Calculated properties

r2SCAN run on CaIn2Ge (P4/mmm) finished: ρλ figure of merit along the worst transport axis = 10.4 ×10⁻¹⁶ Ω m²
r2SCAN run on YNiCuAl (R3m) finished: ρλ figure of merit along the worst transport axis = 15.4 ×10⁻¹⁶ Ω m²
r2SCAN run on Sc10Ga3Ge3 (P-62m) finished: ρλ figure of merit along the worst transport axis = 70.7 ×10⁻¹⁶ Ω m², degree of transport spin polarisation = 1 %
r2SCAN run on ZrZnGa (P-6m2) finished: ρλ figure of merit along the worst transport axis = 25.9 ×10⁻¹⁶ Ω m²
r2SCAN run on Ba2Pt3AgSi4 (P-4m2) finished: ρλ figure of merit along the worst transport axis = 38.1 ×10⁻¹⁶ Ω m²
r2SCAN run on Sc3PtGaAl2Ge2 (Amm2) finished: ρλ figure of merit along the worst transport axis = 25.7 ×10⁻¹⁶ Ω m²
r2SCAN run on LaMgZn2Ge2 (P-3m1) finished: ρλ figure of merit along the worst transport axis = 36.4 ×10⁻¹⁶ Ω m²
r2SCAN run on YAg2Ge2 (I4/mmm) finished: ρλ figure of merit along the worst transport axis = 24.3 ×10⁻¹⁶ Ω m²
r2SCAN run on Ca4Ni4Ge3 (Cmcm) finished: ρλ figure of merit along the worst transport axis = 184 ×10⁻¹⁶ Ω m²
r2SCAN run on Hf6PdC4 (Cmcm) finished: ρλ figure of merit along the worst transport axis = 73.0 ×10⁻¹⁶ Ω m²
r2SCAN run on Ti3Ni2IrGa3 (P-62m) finished: ρλ figure of merit along the worst transport axis = 82.2 ×10⁻¹⁶ Ω m², degree of transport spin polarisation = 16 %
r2SCAN run on ZrPd4Zn5 (P4/mmm) finished: ρλ figure of merit along the worst transport axis = 28.5 ×10⁻¹⁶ Ω m²
r2SCAN run on Mg2Pt3Zn (Cmmm) finished: ρλ figure of merit along the worst transport axis = 15.3 ×10⁻¹⁶ Ω m²
r2SCAN run on ordered Hf0.5Zr0.5Nb7 (Cmmm) finished: ρλ figure of merit along the worst transport axis = 8.35 ×10⁻¹⁶ Ω m²
r2SCAN run on RhIr5 (Cmmm) finished: ρλ figure of merit along the worst transport axis = 4.94 ×10⁻¹⁶ Ω m²
r2SCAN+rVV10 run on NiPtTe2 (R3m) finished: ρλ figure of merit along the worst transport axis = 18.7 ×10⁻¹⁶ Ω m²
r2SCAN run on Ca3Ga2Sn2 (Immm) finished: ρλ figure of merit along the worst transport axis = 147 ×10⁻¹⁶ Ω m²
r2SCAN run on Sr6PtAu2 (P21/c) finished: ρλ figure of merit along the worst transport axis = 48.6 ×10⁻¹⁶ Ω m²
r2SCAN run on RhPt6Au (P4/mmm) finished: ρλ figure of merit along the worst transport axis = 8.87 ×10⁻¹⁶ Ω m², degree of transport spin polarisation = 21 %
r2SCAN run on Ti4SnSbN2 (P-6m2) finished: ρλ figure of merit along the worst transport axis = 31.9 ×10⁻¹⁶ Ω m²
r2SCAN run on Fe3Pd12Al (P4/mmm) finished: ρλ figure of merit along the worst transport axis = 19.9 ×10⁻¹⁶ Ω m², degree of transport spin polarisation = 50 %
r2SCAN run on Ba3Ag4In7 (C2/m) finished: ρλ figure of merit along the worst transport axis = 38.9 ×10⁻¹⁶ Ω m²
r2SCAN run on Y3Ag4Sn4 (Immm) finished: ρλ figure of merit along the worst transport axis = 65.7 ×10⁻¹⁶ Ω m²
r2SCAN run on In5Bi (Cmmm) finished: ρλ figure of merit along the worst transport axis = 11.9 ×10⁻¹⁶ Ω m²